With LDA, we obtain for WNb2S2Se4 [P3m1] a computed band gap of 0.00 eV.
With r2SCAN, we obtain for BiHgBaK [F-43m] a computed band gap of 0.96 eV.
With PBEsol, we obtain for Ga7N6Sb [R3m] a computed band gap of 0.00 eV.
Calculations on Nb8TaZr3 [R3m] (-0.5% isotropic strain within the (10-10) plane) with HSE06 yield a computed band gap of 0.00 eV.
With LDA, we obtain for Nb3C2 [Cmcm] a computed band gap of 0.00 eV.
Calculations on Sn3Ge7Si2 [Cm] (+1% isotropic strain within the (010) plane) with LDA yield a computed band gap of 0.00 eV.
With r2SCAN, we obtain for CoSr2AsO6 [I4/m] (remark: not the ground state) a computed band gap of 0.38 eV.
Calculations on MoWNbTa [P-43m] with HSE06 yield a computed band gap of 0.00 eV.
Calculations on Hf3Mo2Se9Te [P3m1] with PBEsol+DMFT yield a computed band gap of 0.00 eV.
Calculations on CdPd7 [Fm-3m] (-2.4% isotropic strain within the (110) plane) with HSE06 yield a computed band gap of 0.00 eV.
Calculations on ZnPdSc2 [Fm-3m] with r2SCAN yield a computed band gap of 0.00 eV.
With HSE06, we obtain for Ni6TaAs [P4/mmm] a computed band gap of 0.00 eV.
Calculations on Ru4OsCrTa6 [Immm] (at p = 1.5 GPa) with HSE06 yield a computed band gap of 0.00 eV.
Calculations on HfSn2S4Se2 [C2/m] with r²SCANh yield a computed band gap of 1.18 eV.
Calculations on InSbSe4 [P2/c] with r²SCAN+D3(BJ) yield a computed band gap of 0.24 eV.
With HSE06+D3(BJ), we obtain for C6Br3Cl3 [C2/c] a computed band gap of 3.69 eV.
Calculations on Sn2Cu4Sr [I4/mcm] (+1.2% isotropic strain within the (001) plane) with PBEsol yield a computed band gap of 0.00 eV.
Calculations on Ga2Se2Te [I41md] with DD-PBE0 yield a computed band gap of 2.60 eV.
With BEEF-vdW, we obtain for Li3Pt4Mn [Pmmm] a computed band gap of 0.00 eV.
With evGW0@r²SCAN, we obtain for PbLa2I2 [R-3m] (+1% isotropic strain within the (001) plane) a computed band gap of 0.74 eV.
With mBEEF, we obtain for GaHg2AgTe4 [I-42m] (-2.25% isotropic strain within the (001) plane) a computed band gap of 0.00 eV.
Calculations on Cd5Mg2STe6 [Cm] (uniaxial strain ∥ [010]: +1%) with MS-PBEl yield a computed band gap of 1.26 eV.
Calculations on Sn3SiS4Se4 [P2/m] with evGW0@r²SCAN yield a computed band gap of 1.62 eV.
Calculations on BiKSeTe [R3m] with LAK yield a computed band gap of 1.60 eV.